formula & space group & system & method & remark & computed VBM–CBM gap [eV] \\
\hline
F6 Mo1 Sr1(001) & No. 225 & 13.0 Å film & HSE06 & doubtful & 1.04 \\
LaCoAs2 & P4/nmm & (100) surface, 11.7 Å film & r2SCAN & - & 0.00 \\
Ca1 Cl4 Cs1 Rb1(100) & No. 107 & 5.3 Å film & r2SCAN & - & 5.77 \\
ordered In$_{0.25}$Ga$_{0.75}$Se & No. 10 & two-dimensional structure, 2 layers & PBEsol+D3(BJ) & - & 1.41 \\
N8 Sc3 Ti5 & No. 166 & - & BLYP & - & 0.00 \\
Pd2Ag7 & P-31m & (10-10) surface, 8.5 Å film & HSE06 & - & 0.00 \\
Al4 Ir2 Mn1 & - & slab cut parallel to the (0001) plane, about 13 Å thick (on the ordered crystal's own axes), with Sn for the outermost Al & HSE03 & - & 0.00 \\
Au2 Pd1 Sn4(010) & No. 12 & 10.4 Å film & HSE12s & - & 0.00 \\